DFT results

Experimentally, ZnSe (F-43m) has a formation enthalpy of -163 kJ/mol (298 K). With DFT-PBE, we obtain for ZnSe (P63/mmc) an E$_{form}$ of -0.39 eV/atom.